First-principles data

* FeGeO3 clinopyroxene, (001)-oriented surface, 10.0 Å thick film: vdW-DF net moment 0.8 μB per atom
* FePt2, (10-10) film, about 13 Å thick, with Cr for the outermost Fe: HSE06 net moment 1.4 μB per atom
* GaCo2Ir [F-43m, cubic]: r2SCAN+rVV10 net moment 0.9 μB per atom
* SnCoIrSc [F-43m, cubic], (110)-oriented surface, 6.7 Å thick film: HSE06 net moment 0.3 μB per atom
* CuGdS2 [P2_1/c, monoclinic], (100)-oriented surface, 12.5 Å thick film: PBEsol net moment 1.8 μB per atom
* Cu2Pb3SrO6 [C2, monoclinic]: vdW-DF-cx net moment 0.0 μB per atom
* VPt3 [Pm-3m], (311) surface, 3.5 Å film: r2SCAN net moment 0.5 μB per atom
* CuSO4 [P2_1/m, monoclinic], freestanding sheet, number of layers: 2: r2SCAN+D4 (remark: not the ground state) net moment 0.2 μB per atom
* Zn2Co3Nb2 [R-3m, rhombohedral]: HSE06 net moment 0.1 μB per atom
* Al4Co3 [R-3m, rhombohedral], (10-11)-oriented surface, 6.8 Å thick film: HSE06 net moment 0.4 μB per atom
* RhCo [I41/amd], (110) surface, 10.2 Å film: PBEsol net moment 1.0 μB per atom
* CuGdOSe [P4/nmm, tetragonal], (100)-oriented surface, 5.8 Å thick film: HISS net moment 1.8 μB per atom
* CoLaSrH6 [F-43m, cubic], (110)-oriented surface, 10.3 Å thick film: PBEsol net moment 0.1 μB per atom
* NbCo3, (0001) film, about 14 Å thick: HSE06 net moment 0.7 μB per atom
* PtMnGe [P-6m2, hexagonal], (11-20)-oriented surface, 4.2 Å thick film: MS-B86bl net moment 1.4 μB per atom
* CoIr3 [I4/mmm, tetragonal], (100)-oriented surface, 7.5 Å thick film: r2SCAN net moment 0.8 μB per atom